LiSb4Te7 (No. 156) by r2SCAN+rVV10 -> theoretical density 6.25 g/cm³, energy above the convex hull of competing phases 78 meV atom⁻¹, cohesive energy per atom 2.70 eV/atom, DOS(EF) 0.43 per eV per atom
Ni3Sn-type CdMg3 by DFT (r2SCAN) -> theoretical density 3.63 g/cm³, energy above the convex hull of competing phases -8 meV atom⁻¹, cohesive energy per atom 1.63 eV/atom, DOS(EF) 0.28 per eV per atom